DFT results

Formula & Space group & Case & Method & Cell spin magnetic moment [Bohr magnetons] & Largest atomic spin magnetic moment [Bohr magnetons] \\
\hline
tetragonal SrCrO2 (strontium chromium oxide) & P4/mmm & Sb(Cr), 1 of 8 replaced & GGA-PBE & 3 & 2.955 \\